Formula, Symmetry, System, Theory, Remark, Result
Rh7In3, P-1, "neutral In vacancy (next to 12 Rh), 30-atom cell", r2SCAN, -, electronic density of states near the Fermi level (within about 0.4 eV) 1.100 states/eV per atom
Bi₆AgPt, "R3̄, no. 148", -, HSE06, doubtful: it includes the strain energy of another functional's geometry, ΔEf 0.0 eV per atom
Cu₂Mg₂Ca (010), "C2/m, no. 12", 8.1 Å film, HSE12s, -, electronic density of states near the Fermi level (within about 0.2 eV) 0.448 states/eV per atom
Sc₅SbTe₄, "I4/m, no. 87", "point defect V(Sc)⁰ (next to 2 Sb and 4 Te), 30-atom cell", r2SCAN, -, electronic density of states near the Fermi level (within about 0.4 eV) 0.620 states/eV per atom